With rev-vdW-DF2, we obtain for Ni(Me-amd) adsorbed on Al/Ni-terminated NiAl(110) precovered with 5.3 Al(CH3) per nm² (0.94 nm² cell, Me-amd: N,N'-dimethylacetamidinate) (remark: an adsorbed state may be short-lived) a shortest bond from adsorbate Ni to surface Al of 2.31 Å, a shortest bond from adsorbate Ni to surface Ni of 2.63 Å, a shortest bond from adsorbate N to surface Al of 2.04 Å, a shortest bond from adsorbate N to surface Ni of 2.07 Å, a Ni-N bond length within the adsorbate of 1.94 Å and a longest C-N bond length within the adsorbate of 1.49 Å.